First-principles data

Cs3ReO4 (space group Imm2) | DD-r²SCANH | computed largest energy gap near the Fermi level 4.416 eV | computed ε(lowest unoccupied) − ε(highest occupied) 4.416 eV